DFT results

At the LDA level, a (001)-oriented VGa2Al8 surface in P-1, #2 (13.9 Å thick film) (remark: doubtful: it includes the strain energy of another functional's geometry) shows an E_surf of 1.1 J/m^2.